First-principles data

S-doped InSb (F-43m, 2.3×10²⁰ cm⁻³, 1.56% of Sb sites substituted), neutral dopant repeated periodically, cell clamped at the dopant-free r2SCAN+rVV10 lattice, SO coupling ignored by LAK on r2SCAN geometries (remark: not checked against measurements; the band is ill-defined at some k-points; the Fermi level is uncertain; the sampled k-points may miss some valleys) => E_F − E_C 0.852 eV
alpha-Al2O3 [R-3c], F on O's site next to La on Al's site, in its lowest form at each charge by r²SCAN (remark: not checked against measurements) => relaxation volume in charge state -1 with the Fermi level at the valence band maximum 22.1 Å³, relaxation volume ΔV_rel of the -1 charge state, Fermi energy at the conduction band edge 14.2 Å³, change in formation energy per unit tensile biaxial strain in the (001) plane for charge state -1 with the Fermi level at the valence band maximum -845 meV/%, minimum ∂E_form/∂ε over orientations, uniaxial tension along [100] with lateral relaxation, charge state -1, Fermi level at E_v -310 meV/%, max. dE_f/dε over orientations (uniaxial stress ∥ [100], tensile ε > 0, q = -1, E_F = E_VBM) -286 meV/%
wurtzite ZnO [P63mc], N on O's site next to S on O's site, charge +2, spin 1/2, about C1 symmetry, nucleus: Zn with 3 O at 1.95 to 1.97 Å and 1 N at 2.05 Å, 2.05 Å from the atom with the most spin by DD-PBE0 on HSE06 geometries (remark: the isotropic part lacks core polarization) => isotropic hyperfine coupling constant of ⁶⁷Zn -9.71 MHz, Zn-67 anisotropic HFCC A_dip (A∥ = A_iso + 2A_dip) 1.14 MHz
glassy TiSi₂O₆, one NO molecule, site of lowest insertion energy in one supercell, nearest atom of the unperturbed glass 2.79 Å from its center, tightest contact N–Ti 2.64 Å by r2SCAN on r2SCAN+rVV10 geometries (remark: not checked against measurements; a learned potential made the glass; the search can miss sites where the gas takes an electron or reacts) => ΔE_sol (free gas → dissolved state, negative if exothermic) -0.23 eV